When Mo₃RbS₃(101̄0) surface in P6₃/m, no. 176 is calculated with r2SCAN meta-GGA, the workfunction is 2.95 eV. When In₂IrSm in Cmcm, no. 63 is calculated with r2SCAN+rVV10, the heat of formation is -0.67 eV per atom.